gas-phase dissociative ionization e⁻ + tBuF → tBu⁺ + F + 2 e⁻, parent molecule: tert-butyl fluoride | r2SCAN-D4//ωB97X-D3(BJ) | thermochemical onset at 0 K: 11.53 eV